DFT results

According to PBEsol, anti-CdI2-type tantalum hemicarbide has a basal-plane resistivity scaling figure of merit (ρ_0λ) of 24.41 10⁻¹⁶ Ω m² and a ρ_0 × λ (∥ c) of 19.81 10⁻¹⁶ Ω m².

At the PBEsol level, tetragonal zirconium dihydride shows a basal-plane resistivity scaling figure of merit (ρ_0λ) of 19.82 10⁻¹⁶ Ω m² and a ρ_0 × λ (∥ c) of 17.96 10⁻¹⁶ Ω m².

At the LDA level, AlCuNi (P3m1, No. 156) shows a basal-plane resistivity scaling figure of merit (ρ_0λ) of 8.895 10⁻¹⁶ Ω m² and a ρ_0 × λ (∥ c) of 7.930 10⁻¹⁶ Ω m².

At the r²SCAN level, MoNbTa (I4mm, No. 107) (using the TaWMo cell parameters) shows a basal-plane resistivity scaling figure of merit (ρ_0λ) of 5.559 10⁻¹⁶ Ω m² and a ρ_0 × λ (∥ c) of 8.885 10⁻¹⁶ Ω m².

According to r²SCAN, body-centered cubic lithium metal (ε_biax = +1.6% in the (001) plane, all other strains zero) has a basal-plane resistivity scaling figure of merit (ρ_0λ) of 9.868 10⁻¹⁶ Ω m², a ρ_0 × λ (∥ c) of 9.857 10⁻¹⁶ Ω m², an energy difference ΔE with respect to the unstrained lattice of 0.787 meV/atom and an avg. in-plane stress (+ = tension) of 0.380 GPa.

According to LDA, CuIr (P4/mmm, No. 123) has a basal-plane resistivity scaling figure of merit (ρ_0λ) of 4.053 10⁻¹⁶ Ω m² and a ρ_0 × λ (∥ c) of 5.341 10⁻¹⁶ Ω m².

At the AM05 level, bct indium shows a basal-plane resistivity scaling figure of merit (ρ_0λ) of 6.666 10⁻¹⁶ Ω m² and a ρ_0 × λ (∥ c) of 7.495 10⁻¹⁶ Ω m².

At the r²SCAN level, δ′-NbN (P63/mmc) (+1% biaxial strain in the (0001) plane) shows a basal-plane resistivity scaling figure of merit (ρ_0λ) of 27.32 10⁻¹⁶ Ω m², a ρ_0 × λ (∥ c) of 18.89 10⁻¹⁶ Ω m², an energy difference ΔE with respect to the unstrained lattice of 5.009 meV/atom and an avg. in-plane stress (+ = tension) of 7.398 GPa.